Calculated properties

Compound, System, Functional, Remark, Result
second transition state in the aqueous cleavage of the Si-O bond of Si(OH)3-OH by F⁻, "3 further explicit waters, etchant at 1 mol/L, associative path; at this point: Si-O breaks and 2 H transfers", B3LYP-D4/C-PCM, -, silicon–oxygen separation along the bond to the leaving group 2.150 Å; magnitude of the imaginary vibrational frequency 210 cm^-1
second intermediate in the aqueous cleavage of the Si-O bond of Si(OH)3-OPO(OH)2 (a cluster model of phosphosilicate glass) by acid hydrolysis with H3O⁺, "3 further explicit waters, etchant at 1 mol/L, associative path; at this point: adduct", B3LYP-D4/C-PCM, -, silicon–oxygen separation along the bond to the leaving group 1.823 Å
intermediate IM2 in the Si-O bond-breaking reaction of HF2⁻(aq) with the SiO2 model cluster SiF3-OSi(OH)2F, "3 further explicit waters, etchant at 1 mol/L, associative path; at this point: adduct", B3LYP-D4/C-PCM, -, silicon–oxygen separation along the bond to the leaving group 1.758 Å
third intermediate in the aqueous cleavage of the Si-O bond of Si(NH2)(OH)2-OSiH3 (a cluster model of silicon oxynitride) by HF, "3 further explicit waters, etchant at 1 mol/L, associative path; at this point: adduct", B3LYP-D4/C-PCM, -, silicon–oxygen separation along the bond to the leaving group 1.954 Å; new Si–F bond length 1.723 Å; angle between the newly formed bond and the leaving-group bond 88 deg
activated complex in the gas-phase reaction between Si(OCH3)3(CH2CH2CH3) and Si(NH2)4 yielding Si(NH2)(OCH3)2(CH2CH2CH3) and Si(NH2)3(OCH3), "singlet path, step 2 of 2; second reactant: a molecular model of an amino group; surface modeled: silicon nitride", ωB97X-D3(BJ), -, silicon–oxygen distance for the bond that the reaction forms 1.74 Å; bond order (Mayer) of the Si–O bond formed on going from reactants to products 0.89
third intermediate in the aqueous cleavage of the Si-O bond of Si(OSiH3)2(NH2)-OSiH3 (a cluster model of silicon oxynitride) by acid hydrolysis with H3O⁺, "3 further explicit waters, etchant at 1 mol/L, associative path; at this point: adduct", B3LYP-D4/C-PCM, -, silicon–oxygen separation along the bond to the leaving group 1.871 Å
second intermediate in the aqueous cleavage of the Si-O bond of Si(OH)F2-OSi(OH)3 (a cluster model of SiO2) by water, "3 further explicit waters, in pure water, associative path; at this point: adduct", B3LYP-D4/C-PCM, -, silicon–oxygen separation along the bond to the leaving group 1.661 Å
first transition state in the aqueous cleavage of the Si-O bond of Si(OH)3-OZr(OH)3 (a cluster model of a silicate of Zr) by water (helped by H3PO4), "3 further explicit waters, etchant at 1 mol/L, associative path; at this point: Si-O forms", B3LYP-D4/C-PCM, -, silicon–oxygen separation along the bond to the leaving group 1.668 Å; magnitude of the imaginary vibrational frequency 143 cm^-1; bond-forming Si–O distance 2.249 Å; angle between the incoming and leaving groups at the reaction center 85 deg
second transition state in the aqueous cleavage of the Si-O bond of Si(OSiH3)2(CH3)-OSiH3 (a cluster model of a low-k organosilicate) by H2F3⁻, "3 further explicit waters, etchant at 1 mol/L, associative path; at this point: Si-O breaks and 2 H transfers", B3LYP-D4/C-PCM, -, silicon–oxygen separation along the bond to the leaving group 1.907 Å; magnitude of the imaginary vibrational frequency 543 cm^-1
"first intermediate in the aqueous cleavage of the Si-O bond of Si-OH at a corner of the cube Si8O12, whose other corners bear H (a cluster model of SiO2) by HF with H3O⁺", "3 further explicit waters, etchant at 1 mol/L, its parts already together, associative path; at this point: adduct", B3LYP-D4/C-PCM, -, silicon–oxygen separation along the bond to the leaving group 1.735 Å; new Si–F bond length 1.837 Å; angle between the newly formed bond and the leaving-group bond 178 deg
the second transition state in the aqueous cleavage of the Si-O bond of Si(OH)2(O⁻)-OSiH3 (a cluster model of SiO2 in an alkali) by HF2⁻, "3 further explicit waters, etchant at 1 mol/L, associative path; at this point: Si-O breaks", B3LYP-D4/C-PCM, continuum solvation is poor at so high a charge, silicon–oxygen separation along the bond to the leaving group 2.354 Å; magnitude of the imaginary vibrational frequency 150 cm^-1
fifth transition state in the aqueous cleavage of the Si-O bond of SiF3-OSi(OH)3 (a cluster model of SiO2) by HO2⁻ (keeping its O-O bond), "3 further explicit waters, etchant at 1 mol/L, associative path; at this point: H transfer", B3LYP-D4/C-PCM, the vibrations don't confirm a saddle, silicon–oxygen separation along the bond to the leaving group 1.830 Å
gas-phase reaction Si(CH3)3(OCH3) + Si(NH2)4 → Si(CH3)3(NH2) + Si(NH2)3(OCH3), second reactant: a molecular model of an amino group; surface modeled: silicon nitride, ωB97X-D3(BJ), -, "reacting Si-O bond length in reactant 1 1.66 Å; MBO(Si–O) for the reacting bond in the first reactant 1.12; Hirshfeld atomic charge on silicon in reactant 1 0.43 e; Si–N bond length (reacting bond, second reactant) 1.72 Å; Mayer bond order in reactant 2 of the Si–N bond involved in the reaction 1.18; Hirshfeld charge of the silicon atom in the second reactant 0.46 e"
reactant complex (RC) for Si(CH3)3(OCH3) + Si(OH)(OSiH3)3 → Si(CH3)3(OSi(OSiH3)3) + CH3OH (gas phase), singlet; second reactant: a molecular model of a lone silanol; surface modeled: silica, ωB97X-D3(BJ), -, scissile Si–O bond distance 1.68 Å; Mayer bond order of the reaction's scissile Si–O bond 0.98; scissile H–O bond distance 0.98 Å; Mayer bond order of the reaction's scissile H–O bond 0.90; silicon–oxygen distance for the bond that the reaction forms 3.79 Å; bond order (Mayer) of the Si–O bond formed on going from reactants to products 0.00
third transition state in the aqueous cleavage of the Si-O bond of Si(OH)2F-OSi(OH)3 (a cluster model of SiO2) by water (helped by F⁻), "3 further explicit waters, etchant at 1 mol/L, associative path; at this point: Si-O breaks and H transfer", B3LYP-D4/C-PCM, -, silicon–oxygen separation along the bond to the leaving group 2.290 Å; magnitude of the imaginary vibrational frequency 124 cm^-1
third intermediate in the aqueous cleavage of the Si-O bond of Si(OH)F2-OH by H3PO4, "3 further explicit waters, etchant at 1 mol/L, associative path; at this point: adduct", B3LYP-D4/C-PCM, -, silicon–oxygen separation along the bond to the leaving group 1.867 Å
intermediate in the aqueous cleavage of the Si-O bond of Si(CH3)(OH)2-OSi(OH)3 (a cluster model of a low-k organosilicate) by H3PO4, "3 further explicit waters, etchant at 1 mol/L, associative path; at this point: adduct", B3LYP-D4/C-PCM, -, silicon–oxygen separation along the bond to the leaving group 1.693 Å
the second intermediate in the aqueous cleavage of the Si-O bond of SiF3-OSO2OH (a cluster model of SiO2 in sulfuric acid) by water (helped by H3PO4), "3 further explicit waters, etchant at 1 mol/L, associative path; at this point: adduct", B3LYP-D4/C-PCM, -, silicon–oxygen separation along the bond to the leaving group 1.822 Å
the first transition state in the aqueous cleavage of the Si-O bond of Si(OH)3-OSiH3 (a cluster model of SiO2) by water (helped by acetic acid), "3 further explicit waters, etchant at 1 mol/L, associative path; at this point: Si-O forms", B3LYP-D4/C-PCM, -, silicon–oxygen separation along the bond to the leaving group 1.656 Å; magnitude of the imaginary vibrational frequency 145 cm^-1; bond-forming Si–O distance 2.363 Å; angle between the incoming and leaving groups at the reaction center 179 deg
fourth transition state in the aqueous cleavage of the Si-O bond of Si(OSiH3)2Cl-OSiH3 (a cluster model of SiO2) by water, "3 further explicit waters, in pure water, associative path; at this point: Si-O breaks", B3LYP-D4/C-PCM, -, silicon–oxygen separation along the bond to the leaving group 2.203 Å; magnitude of the imaginary vibrational frequency 110 cm^-1
first transition state in the aqueous cleavage of the Si-O bond of SiF3-OB(OH)2 (a cluster model of borosilicate glass) by HF, "3 further explicit waters, etchant at 1 mol/L, associative path; at this point: Si-F forms and H transfer", B3LYP-D4/C-PCM, -, silicon–oxygen separation along the bond to the leaving group 1.589 Å; magnitude of the imaginary vibrational frequency 156 cm^-1; bond-forming Si–F distance 2.381 Å; angle between the incoming and leaving groups at the reaction center 81 deg
the second transition state in the aqueous cleavage of the Si-O bond of Si(OH)2F-OSiH3 (a cluster model of SiO2) by acid hydrolysis with H3O⁺, "2 further explicit waters, etchant at 1 mol/L, associative path; at this point: H transfer", B3LYP-D4/C-PCM, the vibrations don't confirm a saddle, silicon–oxygen separation along the bond to the leaving group 1.885 Å
the first intermediate in the aqueous cleavage of the Si-O bond of Si(OH)F2-OSiH3 (a cluster model of SiO2) by F⁻, "2 further explicit waters, etchant at 1 mol/L, associative path; at this point: adduct", B3LYP-D4/C-PCM, -, silicon–oxygen separation along the bond to the leaving group 1.670 Å
gaseous SiOFBr⁻, "doublet, anion of: bromofluorooxosilicon", ωB97X-D3(BJ), -, internuclear separation R(Si–O) 1.544 Å; internuclear separation R(Si–F) 1.643 Å; internuclear separation R(Si–Br) 2.360 Å; bromine–silicon–fluorine angle 99 deg; bromine–silicon–oxygen angle 115 deg; fluorine–silicon–oxygen angle 117 deg